[PBEsol] NbVO4 (space group C2/m, No. 12): net magnetic moment μ = 0.33 μ_B/atom
[HSE06] Pb2SnS3 (space group Immm), (100) surface, 4.1 Å film: CBM depth below vacuum = 2.95 eV